Relaxed structures from a DFT study of AlH3 adsorbed on Al/Cu-terminated θ-CuAl2(101)

They can include metastable forms and reference structures, such as a clean host or a free molecule. Learned potentials proposed many of the starting structures, and made any amorphous part.

A slab (Al49Cu24H3), relaxed in rev-vdW-DF2 with the first 30 atoms held:
76
Lattice="12.0884 0 0 -3.0221 11.6434 0 0 0 22.5" pbc="T T F"
Al 3.979 2.763 6
Al 10.023 2.763 6
Al 0.957 6.644 6
Al 7.001 6.644 6
Al -2.065 10.525 6
Al 3.979 10.525 6
Cu 0 1.254 6.348
Cu 6.044 1.254 6.348
Cu 3.022 5.135 6.348
Cu 9.066 5.135 6.348
Cu 0 9.016 6.348
Cu 6.044 9.016 6.348
Al 0.957 3.626 6.696
Al 7.001 3.626 6.696
Al 3.979 7.507 6.696
Al 10.023 7.507 6.696
Al 0.957 11.388 6.696
Al 7.001 11.388 6.696
Al 2.065 1.235 7.896
Al 8.11 1.235 7.896
Al -0.957 5.116 7.896
Al 5.088 5.116 7.896
Al 2.065 8.997 7.896
Al 8.11 8.997 7.896
Cu 3.022 3.607 8.244
Cu 9.066 3.607 8.244
Cu 0 7.488 8.244
Cu 6.044 7.488 8.244
Cu 3.022 11.369 8.244
Cu 9.066 11.369 8.244
Al 5.079 2.092 8.593
Al 11.102 2.081 8.585
Al 2.043 5.966 8.583
Al 8.093 5.967 8.585
Al -0.971 9.833 8.603
Al 5.059 9.839 8.582
Al 0.957 3.571 9.746
Al 3.986 7.448 9.739
Al 0.963 11.337 9.74
Al 7 11.336 9.738
Al 7.021 3.586 9.752
Al 10.033 7.444 9.76
Cu 2.995 2.052 10.13
Cu -0.019 5.922 10.14
Cu 9.059 9.804 10.131
Cu 9.038 2.043 10.151
Cu 6.033 5.931 10.153
Cu 3.045 9.819 10.222
Al 0.967 0.498 10.505
Al 7.026 0.471 10.481
Al 3.994 4.379 10.492
Al 10.017 4.382 10.513
Al 0.932 8.287 10.518
Al 6.985 8.281 10.565
Al 5.02 2.003 11.636
Al 11.093 2.005 11.635
Al 8.081 5.9 11.637
Al 1.998 5.839 11.651
Al -0.95 9.804 11.693
Al 5.065 9.668 11.812
Cu 3.033 0.448 12.014
Cu 9.102 0.451 12.037
Cu 0.004 4.3 12.028
Cu 6.08 4.3 12.028
Cu 2.957 8.136 11.992
Cu 9.119 8.216 12.035
Al 1.675 2.539 12.348
Al 7.675 2.463 12.342
Al -1.342 6.412 12.345
Al 4.66 6.388 12.328
Al 7.842 10.398 12.302
Al 1.923 10.611 12.362
H 4.734 9.7 13.546
H 2.982 11.313 13.616
Al 4.682 11.41 13.907
H 4.969 11.569 15.463

A slab (Al49Cu24H3), relaxed in rev-vdW-DF2 with the first 30 atoms held:
76
Lattice="12.0884 0 0 -3.0221 11.6434 0 0 0 22.5" pbc="T T F"
Al 3.979 2.763 6
Al 10.023 2.763 6
Al 0.957 6.644 6
Al 7.001 6.644 6
Al -2.065 10.525 6
Al 3.979 10.525 6
Cu 0 1.254 6.348
Cu 6.044 1.254 6.348
Cu 3.022 5.135 6.348
Cu 9.066 5.135 6.348
Cu 0 9.016 6.348
Cu 6.044 9.016 6.348
Al 0.957 3.626 6.696
Al 7.001 3.626 6.696
Al 3.979 7.507 6.696
Al 10.023 7.507 6.696
Al 0.957 11.388 6.696
Al 7.001 11.388 6.696
Al 2.065 1.235 7.896
Al 8.11 1.235 7.896
Al -0.957 5.116 7.896
Al 5.088 5.116 7.896
Al 2.065 8.997 7.896
Al 8.11 8.997 7.896
Cu 3.022 3.607 8.244
Cu 9.066 3.607 8.244
Cu 0 7.488 8.244
Cu 6.044 7.488 8.244
Cu 3.022 11.369 8.244
Cu 9.066 11.369 8.244
Al 5.071 2.086 8.585
Al 11.11 2.085 8.583
Al 2.037 5.957 8.582
Al 8.095 5.952 8.604
Al 5.058 9.842 8.585
Al -0.966 9.854 8.593
Al 0.964 3.567 9.74
Al 3.978 7.454 9.738
Al 10.031 7.456 9.742
Al 7.001 11.333 9.746
Al 7.011 3.563 9.759
Al 0.976 11.348 9.752
Cu 9.047 2.04 10.141
Cu 6.037 5.923 10.131
Cu 9.038 9.815 10.13
Cu 3.01 2.05 10.153
Cu 0.023 5.937 10.221
Cu 2.994 9.805 10.151
Al 0.972 0.498 10.491
Al 6.995 0.5 10.512
Al 9.999 4.405 10.516
Al 0.981 8.232 10.481
Al 7.01 8.26 10.504
Al 3.963 4.4 10.565
Al 5.058 2.018 11.636
Al -1.023 9.764 11.633
Al 5.048 9.766 11.636
Al 11.064 1.959 11.651
Al 8.115 5.922 11.692
Al 2.042 5.786 11.812
Cu 3.059 0.418 12.028
Cu 9.07 0.418 12.028
Cu -0.066 4.257 11.993
Cu 6.097 4.334 12.035
Cu 3.057 8.212 12.038
Cu 9.076 8.211 12.014
Al 1.638 2.507 12.327
Al 7.722 2.529 12.345
Al 4.819 6.515 12.301
Al 1.63 10.223 12.342
Al 7.717 10.3 12.348
Al -1.104 6.723 12.362
H 1.712 5.818 13.546
H -0.044 7.435 13.613
Al 1.658 7.528 13.908
H 1.952 7.689 15.462

A slab (Al49Cu24H3), relaxed in rev-vdW-DF2 with the first 30 atoms held:
76
Lattice="12.0884 0 0 -3.0221 11.6434 0 0 0 22.5" pbc="T T F"
Al 3.979 2.763 6
Al 10.023 2.763 6
Al 0.957 6.644 6
Al 7.001 6.644 6
Al -2.065 10.525 6
Al 3.979 10.525 6
Cu 0 1.254 6.348
Cu 6.044 1.254 6.348
Cu 3.022 5.135 6.348
Cu 9.066 5.135 6.348
Cu 0 9.016 6.348
Cu 6.044 9.016 6.348
Al 0.957 3.626 6.696
Al 7.001 3.626 6.696
Al 3.979 7.507 6.696
Al 10.023 7.507 6.696
Al 0.957 11.388 6.696
Al 7.001 11.388 6.696
Al 2.065 1.235 7.896
Al 8.11 1.235 7.896
Al -0.957 5.116 7.896
Al 5.088 5.116 7.896
Al 2.065 8.997 7.896
Al 8.11 8.997 7.896
Cu 3.022 3.607 8.244
Cu 9.066 3.607 8.244
Cu 0 7.488 8.244
Cu 6.044 7.488 8.244
Cu 3.022 11.369 8.244
Cu 9.066 11.369 8.244
Al 5.074 2.081 8.585
Al 11.124 2.101 8.568
Al 2.038 5.962 8.578
Al 8.085 5.955 8.575
Al -0.981 9.843 8.596
Al 5.061 9.836 8.584
Al 7.014 3.575 9.74
Al 3.98 7.433 9.746
Al 10.036 7.422 9.715
Al 6.984 11.38 9.681
Al 0.972 3.568 9.756
Al 0.978 11.318 9.755
Cu 3.016 2.037 10.14
Cu 9.047 2.057 10.126
Cu -0.018 5.912 10.145
Cu 6.024 5.917 10.149
Cu 3.034 9.797 10.188
Cu 9.031 9.801 10.157
Al 0.969 0.501 10.497
Al 7.024 0.47 10.493
Al 3.998 4.356 10.498
Al 10.028 4.37 10.502
Al 0.946 8.241 10.498
Al 6.906 8.26 10.57
Al 5.047 1.973 11.642
Al 11.096 2.002 11.631
Al 8.066 5.854 11.627
Al -1.003 9.76 11.629
Al 2.004 5.828 11.652
Cu 9.11 8.135 11.949
Al 4.946 9.739 11.864
Cu 3.039 0.42 12.021
Cu 9.102 0.49 11.969
Cu 0.011 4.289 12.032
Cu 6.072 4.283 12.03
Cu 2.974 8.121 12.019
Al 7.725 10.311 12.198
Al 1.672 2.517 12.337
Al 7.699 2.484 12.34
Al 4.653 6.357 12.336
Al 1.635 10.256 12.337
Al -1.363 6.362 12.353
H 4.891 9.772 13.71
H 7.411 9.972 13.896
Al 5.977 11.037 14.089
H 5.942 11.496 15.604

A slab (Al49Cu24H3), relaxed in rev-vdW-DF2 with the first 30 atoms held:
76
Lattice="12.0884 0 0 -3.0221 11.6434 0 0 0 22.5" pbc="T T F"
Al 3.979 2.763 6
Al 10.023 2.763 6
Al 0.957 6.644 6
Al 7.001 6.644 6
Al -2.065 10.525 6
Al 3.979 10.525 6
Cu 0 1.254 6.348
Cu 6.044 1.254 6.348
Cu 3.022 5.135 6.348
Cu 9.066 5.135 6.348
Cu 0 9.016 6.348
Cu 6.044 9.016 6.348
Al 0.957 3.626 6.696
Al 7.001 3.626 6.696
Al 3.979 7.507 6.696
Al 10.023 7.507 6.696
Al 0.957 11.388 6.696
Al 7.001 11.388 6.696
Al 2.065 1.235 7.896
Al 8.11 1.235 7.896
Al -0.957 5.116 7.896
Al 5.088 5.116 7.896
Al 2.065 8.997 7.896
Al 8.11 8.997 7.896
Cu 3.022 3.607 8.244
Cu 9.066 3.607 8.244
Cu 0 7.488 8.244
Cu 6.044 7.488 8.244
Cu 3.022 11.369 8.244
Cu 9.066 11.369 8.244
Al 5.087 2.082 8.618
Al 11.104 2.076 8.586
Al 2.037 5.96 8.576
Al 8.114 5.987 8.575
Al 5.055 9.83 8.572
Al -0.977 9.856 8.572
Al 7.017 3.608 9.749
Al 3.973 7.443 9.745
Al 7.025 11.303 9.71
Al 0.964 3.559 9.754
Al 10.063 7.463 9.758
Al 0.963 11.316 9.766
Cu 5.992 5.925 10.111
Cu 3.015 2.045 10.153
Cu 9.045 2.045 10.173
Cu -0.008 5.911 10.151
Cu 2.996 9.784 10.153
Cu 9.062 9.784 10.152
Al 7.012 0.428 10.499
Al 0.985 0.474 10.501
Al 4.001 4.375 10.52
Al 10.024 4.386 10.492
Al 0.953 8.233 10.522
Al 7.009 8.269 10.474
Al 7.994 5.931 11.52
Al 11.103 1.967 11.613
Al 5.044 9.701 11.648
Al 5.03 2.016 11.675
Al 2.009 5.85 11.651
Al -1.002 9.757 11.651
Cu 9.121 0.331 11.945
Cu 3.051 0.427 12.04
Cu -0.003 4.301 12.023
Cu 9.135 8.13 12.025
Cu 3.033 8.167 12.044
Cu 6.118 4.358 12.072
Al 7.664 2.42 12.234
Al 1.652 2.517 12.343
Al 4.676 6.387 12.343
Al 7.735 10.219 12.348
Al 1.646 10.256 12.354
Al 10.399 6.061 12.682
H 8.336 2.805 13.79
H 9.406 5.093 13.935
Al 7.785 4.495 13.982
H 7.238 4.597 15.471

A slab (Al49Cu24H3), relaxed in rev-vdW-DF2 with the first 30 atoms held:
76
Lattice="12.0884 0 0 -3.0221 11.6434 0 0 0 22.5" pbc="T T F"
Al 3.979 2.763 6
Al 10.023 2.763 6
Al 0.957 6.644 6
Al 7.001 6.644 6
Al -2.065 10.525 6
Al 3.979 10.525 6
Cu 0 1.254 6.348
Cu 6.044 1.254 6.348
Cu 3.022 5.135 6.348
Cu 9.066 5.135 6.348
Cu 0 9.016 6.348
Cu 6.044 9.016 6.348
Al 0.957 3.626 6.696
Al 7.001 3.626 6.696
Al 3.979 7.507 6.696
Al 10.023 7.507 6.696
Al 0.957 11.388 6.696
Al 7.001 11.388 6.696
Al 2.065 1.235 7.896
Al 8.11 1.235 7.896
Al -0.957 5.116 7.896
Al 5.088 5.116 7.896
Al 2.065 8.997 7.896
Al 8.11 8.997 7.896
Cu 3.022 3.607 8.244
Cu 9.066 3.607 8.244
Cu 0 7.488 8.244
Cu 6.044 7.488 8.244
Cu 3.022 11.369 8.244
Cu 9.066 11.369 8.244
Al 5.068 2.084 8.584
Al 11.109 2.075 8.575
Al 2.039 5.964 8.59
Al 8.106 5.958 8.633
Al 5.067 9.837 8.585
Al -0.968 9.854 8.588
Al 0.946 3.575 9.748
Al 3.984 7.448 9.738
Al 6.999 3.564 9.753
Al 10.059 7.475 9.758
Al 0.969 11.333 9.757
Al 7.003 11.325 9.751
Cu 9.027 2.03 10.134
Cu 3.009 2.053 10.14
Cu 6.007 5.915 10.142
Cu 3.004 9.807 10.138
Cu 9.043 9.804 10.129
Cu 0.01 5.941 10.206
Al 0.979 0.469 10.487
Al 6.989 0.493 10.509
Al 9.99 4.369 10.492
Al 0.986 8.225 10.549
Al 6.998 8.259 10.49
Al 3.885 4.425 10.583
Al 11.065 1.937 11.591
Al 5.037 2.01 11.64
Al -1.009 9.754 11.64
Al 5.053 9.769 11.645
Al 8.046 5.893 11.69
Al 1.982 5.902 11.9
Cu 3.037 0.427 12.028
Cu 9.067 0.421 12.03
Cu -0.076 4.226 11.992
Cu 6.052 4.311 12.027
Cu 3.081 8.222 12.022
Cu 9.06 8.199 12.001
Al 1.637 2.505 12.298
Al 7.694 2.517 12.341
Al -1.371 6.429 12.339
Al 4.745 6.458 12.329
Al 1.658 10.284 12.338
Al 7.714 10.294 12.337
H 1.736 6.113 13.7
H -0.633 6.755 13.925
Al 0.317 5.291 14.121
H 0.237 4.808 15.627
